DFT results

1. a-AlF3, reaction Al* + F* + C2H6(g) → Al(C2H5)* + HF(g) at a top Al atom (originally bonded to 5 F), 1.39 nm^2 surface supercell: ωB97M-V//r²SCAN+rVV10 (remark: not checked against measurements; one site of one small amorphous model) reaction energy of the ligand's uptake 1.91 eV
2. a-HfO2 surface, F surface density 6.7 nm⁻², reaction HfCl3* + F* + HCl(g) → HfCl4* + HF(g) at a top Hf atom (originally bonded to 5 F and 1 O), 1.19 nm^2 surface supercell: HSE06-D3(BJ)//r²SCAN+rVV10 (remark: not checked against measurements; a state may be metastable; one patch of a glass that a learned potential made; the surface is metastable, as it has a lower form) reaction energy of the ligand's uptake 0.06 eV
3. (100) surface of β-ZrF4, reaction Zr* + F* + Hhfac(g) → Zr(hfac)* + HF(g) at a top Zr atom (originally bonded to 6 F), 1.54 nm^2 surface supercell: rev-vdW-DF2//r²SCAN+rVV10 (remark: not checked against measurements) reaction energy of the ligand's uptake -0.40 eV
4. (100) surface of β-ZrF4, reaction Zr(C2H5)* + F* + C2H6(g) → Zr(C2H5)2* + HF(g) at a top Zr atom (originally bonded to 6 F), 1.54 nm^2 surface supercell: HSE06-D3(BJ)//r²SCAN+rVV10 (remark: not checked against measurements) reaction energy of the ligand's uptake 2.68 eV
5. GaF3(01-12) surface at its five-coordinated site, reaction Ga* + F* + CH3OH(g) → Ga(OCH3)* + HF(g) at a top Ga atom (originally bonded to 5 F), 2.01 nm^2 surface supercell: r²SCAN+rVV10 (remark: not checked against measurements) reaction energy of the ligand's uptake -0.22 eV
6. (100) facet of δ-ZnCl2, reaction Zn(CH3CN)* + CH3CN(g) → Zn(CH3CN)2* at a top Zn atom (originally bonded to 4 Cl), 1.82 nm^2 surface supercell: HSE06-D3(BJ)//r²SCAN+rVV10 (remark: not checked against measurements; a state may be metastable) reaction energy of the ligand's uptake -0.39 eV
7. HfO2(-111) (monoclinic, fluorinated surface, 18.3 F/nm²), reaction Hf(OCH3)2* + F* + Si(CH3)3(OCH3)(g) → Hf(OCH3)3* + SiF(CH3)3(g) at a top Hf atom (originally bonded to already come out onto the surface, 6.3 Å from its site, and has 6 F), surface: rebuilt, cell area: 1.31 nm²: r²SCAN+rVV10 (remark: not checked against measurements; includes a rearrangement of the surface; the surface has many rebuilt forms, and lower ones may exist; the surface is metastable, as it has a lower form) reaction energy of the ligand's uptake -0.33 eV
8. fluorinated bixbyite In2O3(111), with 3.4 F per nm², reaction In* + F* + HCOOH(g) → In(HCOO)* + HF(g) at a top In atom (originally bonded to 3 O and 3 F), 1.78 nm² cell: rev-vdW-DF2//r²SCAN+rVV10 (remark: not checked against measurements; a state may be metastable) reaction energy of the ligand's uptake 0.07 eV
9. fluorinated wurtzite ZnO(10-10), with 11.9 F per nm², reaction Zn* + F* + SiBr4(g) → ZnBr* + SiFBr3(g) at a top Zn atom (originally bonded to 4 F and 1 O), 1.34 nm² cell: rev-vdW-DF2//r²SCAN+rVV10 (remark: not checked against measurements; the surface is metastable, as it has a lower form) reaction energy of the ligand's uptake -1.20 eV
10. ZnF2(110), reaction Zn(NMe2)* + F* + Ga(NMe2)3(g) → Zn(NMe2)2* + GaF(NMe2)2(g) at a top Zn atom (originally bonded to 5 F), 1.65 nm² cell: HSE06-D3(BJ)//r²SCAN+rVV10 (remark: not checked against measurements; a state may be metastable) reaction energy of the ligand's uptake 0.04 eV
11. fluorine-passivated α-Al2O3(0001) with 15.3 fluorine atoms per nm², reaction Al(OCH3)2* + F* + Si(CH3)3(OCH3)(g) → Al(OCH3)3* + SiF(CH3)3(g) at a top Al atom (originally bonded to 3 O and 3 F), 1.37 nm^2 surface supercell: r²SCAN+rVV10 (remark: not checked against measurements; a state may be metastable) reaction energy of the ligand's uptake -0.06 eV
12. HfF4(100), reaction Hf* + F* + SiBr4(g) → HfBr* + SiFBr3(g) at a top Hf atom (originally bonded to 6 F), 1.52 nm² cell: rev-vdW-DF2//r²SCAN+rVV10 (remark: not checked against measurements) reaction energy of the ligand's uptake -0.21 eV
13. InF3(01-12) slab, reaction In(OCH3)* + F* + Si(CH3)3(OCH3)(g) → In(OCH3)2* + SiF(CH3)3(g) at a top In atom (originally bonded to 6 F), 1.17 nm^2 surface supercell: r²SCAN+rVV10 (remark: not checked against measurements) reaction energy of the ligand's uptake -0.32 eV
14. surface-fluorinated β-Ga2O3(010), 11.6 F nm⁻², reaction GaCl* + F* + HCl(g) → GaCl2* + HF(g) at a top Ga atom (originally bonded to 3 F and 2 O), 1.37 nm^2 surface supercell: HSE06-D3(BJ)//r²SCAN+rVV10 (remark: not checked against measurements; a state may be metastable; the surface is metastable, as it has a lower form) reaction energy of the ligand's uptake -0.17 eV